Simulation summary

monoclinic Au2NiF8 (space group No. 14), (0 1 1) slab, F termination above F, Au, F and F by r2SCAN+U => outer atoms move out from slab middle (F) -0.23 Å
orthorhombic Al2BaSi2 (space group No. 63), (1 0 0) slab, Al2BaSi2 termination above Al2BaSi2 by r²SCAN => tensile surface stress averaged over directions 0.7 N/m
monoclinic Ru2TeSe3 (space group No. 6) by r2SCAN+rVV10 => exfoliation energy 24.0 meV/Å², exfoliation energy 86 meV/atom, layer step in vacuum level 0.34 eV
trigonal Pd2SrBaP2 (space group No. 164), (10-10) slab, a half-occupied layer of BaSr termination above PdP by r²SCAN => surface energy 1.1 J/m2
Li3AlF6 (space group Pna21), F vacancy, site 4a at 0.03 0.1 0.64, in the growth that favours it most by r2SCAN with HSE06 band edges => formation energy with Fermi level in mid gap -0.17 eV
Fe2Al3 (space group I4/mmm), (103) surface, ending in half a plane of Al over Fe by r²SCAN => moment within spheres of topmost atoms (Fe) 2.65 μB
β-AgVO3 (space group Cm), interstitial H by r2SCAN with HSE06 band edges => zero phonon line (hole capture at charge 0) 1.64 eV, relaxation energy (hole capture at charge 0) 0.56 eV, mean phonon energy (hole capture at charge 0) 73 meV, lower bound on the Huang Rhys factor (hole capture at charge 0) 7.7, classical barrier to nonradiative capture (hole capture at charge 0) 0.52 eV, emission peak if radiative (hole capture at charge 0) 1.08 eV
Ba0.246Sr0.754O (space group No. 225), random mixed crystal by r²SCAN => mean nearest neighbour distances (Ba–O) 2.70 Å, mean nearest neighbour distances (Sr–O) 2.61 Å
monoclinic Zr2SeS3 (space group No. 12), S antisite on the Se site, in the growth regime where the defect forms most readily by r2SCAN+rVV10 with HSE06 band edges => formation energy with Fermi level in mid gap -0.01 eV
rhombohedral TaLiO3, diffusion of interstitial H, q=+1 by r²SCAN => migration barrier (along [1 -1 -1]) 0.54 eV, upper bound on the migration barrier (in all three dimensions) 0.88 eV
hexagonal AcCl3 (space group No. 176), Ac self-interstitial by r2SCAN+rVV10 with HSE06 band edges => zero phonon line (hole capture at charge +2) 5.07 eV, relaxation energy (hole capture at charge +2) 0.58 eV, mean phonon energy (hole capture at charge +2) 22 meV, lower bound on the Huang Rhys factor (hole capture at charge +2) 25.8, classical barrier to nonradiative capture (hole capture at charge +2) 8.74 eV, emission peak if radiative (hole capture at charge +2) 4.49 eV
Ba2InTaO6 (space group Fm-3m), O vacancy by r2SCAN with HSE06 band edges (remark: further charges may be stable) => zero phonon line (hole capture at charge +1) 2.98 eV, relaxation energy (hole capture at charge +1) 1.10 eV, mean phonon energy (hole capture at charge +1) 51 meV, lower bound on the Huang Rhys factor (hole capture at charge +1) 21.6, classical barrier to nonradiative capture (hole capture at charge +1) 0.81 eV, emission peak if radiative (hole capture at charge +1) 1.88 eV
tetragonal ZnMgSe2 (space group No. 115), Li on the Mg site by r2SCAN+rVV10 with HSE06 band edges => zero phonon line (electron capture at charge 0) 2.33 eV, relaxation energy (electron capture at charge 0) 0.47 eV, mean phonon energy (electron capture at charge 0) 28 meV, lower bound on the Huang Rhys factor (electron capture at charge 0) 16.6, classical barrier to nonradiative capture (electron capture at charge 0) 1.87 eV, emission peak if radiative (electron capture at charge 0) 1.87 eV
monoclinic BaAsSe3 (space group No. 14), self-trapped electron polaron by r2SCAN+rVV10 (remark: the carrier may be free) => trapping energy 0.18 eV, level below conduction band 0.59 eV, distortion energy 0.41 eV
triclinic CuGeF6 (space group No. 2), (1 0 -1) slab, F termination above 2 F by r²SCAN => outer atoms move out from slab middle (F) 0.08 Å
2H-MoS2 (space group No. 194), Cl on the S site neighboring a vacancy on the Mo sublattice by HSE06 => net spin moment (charge 0) 1 μB, net spin moment (charge -2) 1 μB